With HSE06 on r2SCAN geometries, we obtain for Si (Fd-3m) with In on 1.56% of the Si sites (7.7×10²⁰ cm⁻³) (periodic array of neutral dopants, at the undoped r2SCAN lattice, no spin-orbit coupling) (remark: not checked against measurements) a scattering potential of the dopant for valence band holes (product of cell volume and r.m.s. matrix element, wave vector change 0.58 Å⁻¹, 0.29 eV from the band edge) of 130 eV Å³.